DFT results

DFT (r2SCAN) run on Sr2Hf3O8 (#12) finished: mean static permittivity = 13.5, mean polar phonon = 68 meV, mean phonon = 41 meV
DFT (r2SCAN) run on BaP4Te2 (#62) finished: mean static permittivity = 14.9, mean polar phonon = 13 meV, mean phonon = 26 meV
DFT (r2SCAN) run on IrN2 (P21/c) finished: mean static permittivity = 17.2, mean polar phonon = 76 meV, mean phonon = 66 meV
DFT (r2SCAN) run on HgP2 (Pna21) finished: mean static permittivity = 15.5, mean polar phonon = 16 meV, mean phonon = 28 meV
DFT (r2SCAN) run on antifluorite magnesium germanide (#225) finished: mean static permittivity = 19.5, mean polar phonon = 34 meV, mean phonon = 24 meV [experiment: static permittivity = 21.7]
DFT (r2SCAN) run on h-yttrium indium oxide finished: mean static permittivity = 12.5, mean polar phonon = 67 meV, mean phonon = 40 meV [experiment: static permittivity = 10 (hexagonal, 298 K, impedance analysis)]
DFT (r2SCAN) run on Zn3MoN4 (#31) finished: mean static permittivity = 13.7, mean polar phonon = 70 meV, mean phonon = 46 meV
DFT (r2SCAN) run on lithia (Li2O) (#225) finished: mean static permittivity = 6.7, mean polar phonon = 92 meV, mean phonon = 57 meV [experiment: static permittivity = 6 (at 7-15 GHz, before irradiation, microwave cavity perturbation)]